{"compound": "α-Al2O3", "system": "Si(Al)–Ca(Al) complex, q = +2, S = 1, approximate C1 symmetry", "method": "DD-PBE0 on HSE06 geometries", "total spin-up minus spin-down population of the Al atoms [electrons]": -0.04, "total spin-up minus spin-down population of the Ca atoms [electrons]": 0.03, "total spin-up minus spin-down population of the O atoms [electrons]": 2.01, "total spin-up minus spin-down population of the Si atoms [electrons]": 0.00}
{"compound": "AlN", "system": "Ru(Al) defect, q = -2, S = 3/2, approximately C_3v symmetry", "method": "DD-PBE0 on HSE06 geometries", "total spin-up minus spin-down population of the Al atoms [electrons]": 0.24, "total spin-up minus spin-down population of the N atoms [electrons]": 0.50, "total spin-up minus spin-down population of the Ru atoms [electrons]": 2.26}